DFT results

When near-interfacial V_O in an amorphous Al2O3/SiO2 bilayer, both layers amorphous (2.1 Å into the amorphous Al2O3 from interface 1, at a site bonded to 3 Al) is calculated with DFT-HSE06 (remark: one site in one model; a metastable level; this method missed its lab check; includes rebonding), the vertical level above valence band of amorphous Al2O3 (charge +1 to 0) is 5.39 eV, the relaxation energy after the vertical transition (charge +1 to 0) is 2.03 eV, the vertical level above valence band of amorphous Al2O3 (charge 0 to +1) is 1.40 eV, the relaxation energy after the vertical transition (charge 0 to +1) is 1.96 eV and the mass-weighted displacement ΔQ between the charge states (+1/0) is 11.0 amu^½ Å.